Simulation summary

wurtzite BeO [P63mc], germanium hopping between interstitial positions, path: the lowest for long-range travel within one plane, charge 0 | r2SCAN meta-GGA (remark: a rival form or path lies close; not checked against measurements) | lowest principal value of the migration dipole tensor, P_saddle − ⟨P_ground⟩ with the ground state averaged over its orientations (positive when it dilates the lattice) -12.1 eV | intermediate principal value of the saddle-point elastic dipole tensor relative to the orientation-averaged ground state (positive = expansive) 11.6 eV | ΔP_max, largest principal elastic dipole of the transition state after subtracting the orientation-averaged ground-state dipole (positive for dilatation of the crystal) 15.2 eV
rutile SnO2 [P42/mnm], Hf migration by the interstitial mechanism, path: the lowest for long-range travel along one line, charge +4 | DFT (PBEsol) (remark: not checked against measurements) | lowest principal value of the migration dipole tensor, P_saddle − ⟨P_ground⟩ with the ground state averaged over its orientations (positive when it dilates the lattice) -7.4 eV | intermediate principal value of the saddle-point elastic dipole tensor relative to the orientation-averaged ground state (positive = expansive) 4.4 eV | ΔP_max, largest principal elastic dipole of the transition state after subtracting the orientation-averaged ground-state dipole (positive for dilatation of the crystal) 4.4 eV
3C-SiC [F-43m], K migration by the interstitial mechanism, path: the lowest for long-range travel, charge +1 | HSE06 hybrid DFT (remark: a change of spin could lower the barrier; not checked against measurements) | lowest principal value of the migration dipole tensor, P_saddle − ⟨P_ground⟩ with the ground state averaged over its orientations (positive when it dilates the lattice) -5.3 eV | intermediate principal value of the saddle-point elastic dipole tensor relative to the orientation-averaged ground state (positive = expansive) 2.3 eV | ΔP_max, largest principal elastic dipole of the transition state after subtracting the orientation-averaged ground-state dipole (positive for dilatation of the crystal) 16.7 eV
bixbyite In2O3 [Ia-3], V migration by the interstitial mechanism, path: the lowest for long-range travel, charge +3 | r2SCAN meta-GGA (remark: the supercell may bias an open shell's anisotropy; not checked against measurements) | lowest principal value of the migration dipole tensor, P_saddle − ⟨P_ground⟩ with the ground state averaged over its orientations (positive when it dilates the lattice) -3.7 eV | intermediate principal value of the saddle-point elastic dipole tensor relative to the orientation-averaged ground state (positive = expansive) 9.4 eV | ΔP_max, largest principal elastic dipole of the transition state after subtracting the orientation-averaged ground-state dipole (positive for dilatation of the crystal) 15.1 eV
TiN, manganese–vacancy pair moving on the titanium sublattice, path: the lowest for long-range travel | RPBE (remark: a rival form or path lies close; not checked against measurements) | lowest principal value of the migration dipole tensor, P_saddle − ⟨P_ground⟩ with the ground state averaged over its orientations (positive when it dilates the lattice) 2.5 eV | intermediate principal value of the saddle-point elastic dipole tensor relative to the orientation-averaged ground state (positive = expansive) 11.3 eV | ΔP_max, largest principal elastic dipole of the transition state after subtracting the orientation-averaged ground-state dipole (positive for dilatation of the crystal) 19.5 eV
ZrSiO4 [I41/amd], manganese hopping between interstitial positions, path: the lowest for long-range travel along one line, charge +3 | r2SCAN meta-GGA (remark: the supercell may bias an open shell's anisotropy; not checked against measurements) | lowest principal value of the migration dipole tensor, P_saddle − ⟨P_ground⟩ with the ground state averaged over its orientations (positive when it dilates the lattice) -2.2 eV | intermediate principal value of the saddle-point elastic dipole tensor relative to the orientation-averaged ground state (positive = expansive) 1.3 eV | ΔP_max, largest principal elastic dipole of the transition state after subtracting the orientation-averaged ground-state dipole (positive for dilatation of the crystal) 3.2 eV
rhombohedral LaAlO3 [R-3c], F migration by the interstitial mechanism, path: the lowest for long-range travel within one plane, charge +1 | HSE06 hybrid DFT (remark: rough, as the host's stress is far from linear; depends on the cell's size; a rival form or path lies close; not checked against measurements) | lowest principal value of the migration dipole tensor, P_saddle − ⟨P_ground⟩ with the ground state averaged over its orientations (positive when it dilates the lattice) -6.2 eV | intermediate principal value of the saddle-point elastic dipole tensor relative to the orientation-averaged ground state (positive = expansive) 6.8 eV | ΔP_max, largest principal elastic dipole of the transition state after subtracting the orientation-averaged ground-state dipole (positive for dilatation of the crystal) 8.0 eV
C-type Y2O3, tin hopping between interstitial positions, path: the lowest for long-range travel, charge +4 | DFT (PBEsol) (remark: not checked against measurements) | lowest principal value of the migration dipole tensor, P_saddle − ⟨P_ground⟩ with the ground state averaged over its orientations (positive when it dilates the lattice) -8.4 eV | intermediate principal value of the saddle-point elastic dipole tensor relative to the orientation-averaged ground state (positive = expansive) 8.2 eV | ΔP_max, largest principal elastic dipole of the transition state after subtracting the orientation-averaged ground-state dipole (positive for dilatation of the crystal) 21.2 eV
cubic BAs [F-43m], hafnium hopping between interstitial positions, path: the lowest for long-range travel, charge 0 | r2SCAN meta-GGA (remark: not checked against measurements) | lowest principal value of the migration dipole tensor, P_saddle − ⟨P_ground⟩ with the ground state averaged over its orientations (positive when it dilates the lattice) -4.1 eV | intermediate principal value of the saddle-point elastic dipole tensor relative to the orientation-averaged ground state (positive = expansive) 2.3 eV | ΔP_max, largest principal elastic dipole of the transition state after subtracting the orientation-averaged ground-state dipole (positive for dilatation of the crystal) 19.9 eV